Computed values

[r2SCAN] trigonal ScLaAl₂O₆ in P-3m1, trigonal: directional harmonic mean hole mass ⟨1/m_h*⟩⁻¹ = 1.720 m₀
[PBEsol] tetragonal Cd₂Be₃S₅ in I-4m2, tetragonal: directional harmonic mean hole mass ⟨1/m_h*⟩⁻¹ = 0.461 m₀
[r2SCAN] monoclinic LiSnCl₃ in Pm, monoclinic (remark: doubtful): directional harmonic mean hole mass ⟨1/m_h*⟩⁻¹ = 2.394 m₀
[HISS] triclinic C₁₄H₁₆N₂Se₆ in P-1, triclinic, under 4 GPa pressure (remark: doubtful): directional harmonic mean hole mass ⟨1/m_h*⟩⁻¹ = 1.382 m₀
[LDA] rhombohedral Mg₇S₅Se₂ in R-3m, rhombohedral, biaxial ε_∥ = -2.4%, (0001) plane: directional harmonic mean hole mass ⟨1/m_h*⟩⁻¹ = 0.488 m₀
[LDA] SrPb2Te3 in P-3m1: directional harmonic mean hole mass ⟨1/m_h*⟩⁻¹ = 0.251 m₀
[r2SCAN] CdTlN3O6 in R3 (remark: doubtful): directional harmonic mean hole mass ⟨1/m_h*⟩⁻¹ = 1.528 m₀
[GLLB-SC] cubic Pb₂AlNbO₆ in Fm-3m, cubic, +1.2% axial strain in the [110] direction: directional harmonic mean hole mass ⟨1/m_h*⟩⁻¹ = 0.530 m₀
[r²SCAN+D3(BJ)-ATM] triclinic C₁₄H₁₂Br₄ in P-1, triclinic, under 1 GPa pressure: directional harmonic mean hole mass ⟨1/m_h*⟩⁻¹ = 1.466 m₀
[rVV10] C4H5IN2O in P-1, at 8 GPa: directional harmonic mean hole mass ⟨1/m_h*⟩⁻¹ = 2.592 m₀
[PBEsol] triclinic CdHgZn₂S₄ in P1, triclinic: directional harmonic mean hole mass ⟨1/m_h*⟩⁻¹ = 0.262 m₀, relative energy vs. I-4 ordering = 12.83 meV atom⁻¹
[PBEsol] monoclinic Ba₂Si₃O₈ in P2₁, monoclinic, biaxial ε_∥ = -1.5%, (001) plane (remark: doubtful: the cell isn't fully relaxed): directional harmonic mean hole mass ⟨1/m_h*⟩⁻¹ = 4.685 m₀, strain energy per atom = 2.228 meV atom⁻¹, average in-plane stress (σ_xx + σ_yy)/2 (tensile > 0) = -1.541 GPa
[PBEsol] rhombohedral Li₂MgZnN₂ in R3m, rhombohedral: directional harmonic mean hole mass ⟨1/m_h*⟩⁻¹ = 0.463 m₀, isotropic shear modulus μ (Hill approximation) = 86.71 GPa, E_VRH = 206.6 GPa, elastic modulus C11 = 223.6 GPa, elastic modulus C12 = 49.42 GPa
[WC] rhombohedral Li₂HCl in R-3m, rhombohedral, biaxial ε_∥ = +3%, (0001) plane: directional harmonic mean hole mass ⟨1/m_h*⟩⁻¹ = 0.803 m₀, strain energy per atom = 5.756 meV atom⁻¹, average in-plane stress (σ_xx + σ_yy)/2 (tensile > 0) = 2.238 GPa
[rMS-RPBEl] trigonal Pb₆Se₅Te in P-3m1, trigonal (remark: doubtful): directional harmonic mean hole mass ⟨1/m_h*⟩⁻¹ = 0.127 m₀
[LDA] CaMg5As4 in P-3m1, +2% biaxial strain in the (0001) plane: directional harmonic mean hole mass ⟨1/m_h*⟩⁻¹ = 0.184 m₀, strain energy per atom = 6.836 meV atom⁻¹, average in-plane stress (σ_xx + σ_yy)/2 (tensile > 0) = 2.504 GPa
[GLLB-SC] orthorhombic Cu₃AgTiTe₄ in I222, orthorhombic, biaxial ε_∥ = -0.8%, (001) plane: directional harmonic mean hole mass ⟨1/m_h*⟩⁻¹ = 0.912 m₀
[r2SCAN] CsKH2I4 in I422 (remark: doubtful): directional harmonic mean hole mass ⟨1/m_h*⟩⁻¹ = 0.922 m₀
[PBEsol] ZnSiO₃ ilmenite, +3.6% axial strain in the [0001] direction (remark: doubtful): directional harmonic mean hole mass ⟨1/m_h*⟩⁻¹ = 1.743 m₀
[MS0] monoclinic Sn₂SeTe in Cm, monoclinic, -1% axial strain in the [100] direction: directional harmonic mean hole mass ⟨1/m_h*⟩⁻¹ = 0.137 m₀
[rVV10] monoclinic C₁₂H₁₆CdN₂S₈ in C2/m, monoclinic, biaxial ε_∥ = -0.8%, (010) plane (remark: doubtful): directional harmonic mean hole mass ⟨1/m_h*⟩⁻¹ = 2.540 m₀
[r²SCAN+D3(BJ)] monoclinic C₁₆F₈I₂ in P2₁/c, monoclinic, under 8 GPa pressure (remark: doubtful): directional harmonic mean hole mass ⟨1/m_h*⟩⁻¹ = 1.552 m₀
[HLE16] Cd4HfGeO8 in C2/m (remark: doubtful): directional harmonic mean hole mass ⟨1/m_h*⟩⁻¹ = 2.444 m₀
[PBEsol] rhombohedral NiNa₂Mn₂O₆ in R3, rhombohedral, in the unit cell of NiAg₂Mn₂O₆ (remark: doubtful): directional harmonic mean hole mass ⟨1/m_h*⟩⁻¹ = 5.774 m₀
[r2SCAN] orthorhombic Pb₄SSe₃ in Cmmm, orthorhombic (remark: doubtful): directional harmonic mean hole mass ⟨1/m_h*⟩⁻¹ = 0.134 m₀
[PBEsol] tetragonal Rb₂GeH₅F in I4mm, tetragonal: directional harmonic mean hole mass ⟨1/m_h*⟩⁻¹ = 1.095 m₀
[r²SCAN+D3(BJ)] VNbO5 in P4/nmm: directional harmonic mean hole mass ⟨1/m_h*⟩⁻¹ = 2.266 m₀
[GLLB-SC] cubic SrSnO3 in Pm-3m, -1.5% biaxial strain in the (111) plane (remark: doubtful): directional harmonic mean hole mass ⟨1/m_h*⟩⁻¹ = 1.233 m₀
[vdW-DF-C09] monoclinic C₂H₆Se₆ in P2₁/c, monoclinic: directional harmonic mean hole mass ⟨1/m_h*⟩⁻¹ = 2.090 m₀
[r²SCAN+D3(BJ)] FeTeCl7 in P1, at 4 GPa (remark: doubtful): directional harmonic mean hole mass ⟨1/m_h*⟩⁻¹ = 1.732 m₀
[r2SCAN] monoclinic CaO₂ in C2/c, monoclinic (remark: doubtful): directional harmonic mean hole mass ⟨1/m_h*⟩⁻¹ = 2.437 m₀
[LDA+U] rhombohedral SrSnZr₂O₆ in R3, rhombohedral: directional harmonic mean hole mass ⟨1/m_h*⟩⁻¹ = 1.303 m₀